Computed values

With r2SCAN, we obtain for Bi_Ge (next to 4 Ge) in Ge3Si [R3m] (sublattice concentration 1/21) (remark: doubtful: the cell may not be fully relaxed) a lattice parameter a of 3.985 angstrom, a length of lattice vector c of 19.69 angstrom and a volume change per atom of 2.411 %.
Calculations on a sheet of Janus PtSSe [P3m1] (1 layer) with PET-OMAD-S (machine-learned potential) (remark: doubtful: it includes the strain energy of another functional's geometry) yield a formation enthalpy of -0.38 eV/atom.
With vdW-DF, we obtain for Co_Ir in AgIrSi2 [Pmn21] (Co doping level: 12.5%) a density of states within about 0.4 eV of the Fermi energy of 0.356 states/eV per atom.
Calculations on Sb_Te in 2H-tungsten telluride (sublattice concentration 1/16) with rev-vdW-DF2 (remark: doubtful) yield an average nearest-neighbor distance at the 3-coordinate dopant site of 2.751 angstrom.
Calculations on TiHgN2 [P3m1] with PBE yield a conduction-band effective mass of 0.45 mₑ.
With PBE, we obtain for Pb_Zr (site 3 of 3) in TiZr2N3 [P2/m] (sublattice concentration 1/8) a ΔE_sub of 6.50 eV.
Calculations on Mg4AsBr3Cl2 [P-62m] with r2SCAN yield a formation enthalpy of -1.54 eV/atom.
Calculations on V_Cd^{0} (site 2 of 2) in ZnCd2MgSe4 [I-4] (supercell of 32 atoms) with PBEsol+D3 (remark: doubtful: the moment doesn't fit the electron count, so bands are partly filled on this k-mesh) yield a total spin magnetic moment of the cell of 1.186 μ_B and a maximum site-projected spin moment of 0.273 μ_B.